Simulation summary

## GaS, sheet, +2.4% biaxial strain in its plane
HSE06@PBE results
valence band maximum below the vacuum level: 6.60 eV

## ordered Sn0.625Si0.375 in P3m1, +1.5% biaxial strain in the (0001) plane
MACE-MPA-0 (machine-learned potential) results
E_strain: 3.521 meV/atom
average in-plane stress (σxx + σyy)/2 (tensile > 0): 1.257 GPa

## VCrSe2 in C2/m, +1% biaxial strain in the (001) plane
GGA-PBE results
magnetic moment: 0.00 μB/atom

## Li8HfO6 in R-3, at 3 GPa
PET-MAD-S 1.6 (machine-learned potential) results
volume: 8.5 A^3/atom

## cesium hexafluoroarsenate (CsAsF6) in R-3
SevenNet-l3i5 (machine-learned potential) results
volume: 19.3 A^3/atom

## NbSe2, sheet, +1.2% biaxial strain in its plane
GFN1-xTB (tight binding) results
lowest optical phonon frequency at Γ (imaginary shown as negative): 108.8 cm⁻¹

## berlinite-type gallium phosphate
GGA-PBE results
lattice parameter a: 5.010 Å
lattice constant c: 11.26 Å
crystallographic density Dx: 3.353 g/cc
mean nearest-neighbour (NN) spacing: 1.596 Å
shortest Ga nearest-neighbor distance: 1.840 Å
experiment: a = 4.903, c = 11.051 Å (291 K, powder X-ray diffraction), density 3.567 g/cm³ (trigonal)

## vanadium dioxide (VO2) in I4_1/amd
GGA-PBEsol results
magnetic moment: 0.33 μB/atom

## Sr2MnCoO6 in Fm-3m
GGA-PBE results
heat of formation: -1.92 eV atom⁻¹

## Ge2SbAlTe5 in P3m1
LDA results
heat of formation: -0.17 eV atom⁻¹

## Ir7Ni in C2/m
GGA-PBEsol results
volume: 13.7 A^3/atom

## Co5Pd in R32
LDA results
remark: doubtful: it includes the strain energy of another functional's geometry
heat of formation: 0.07 eV atom⁻¹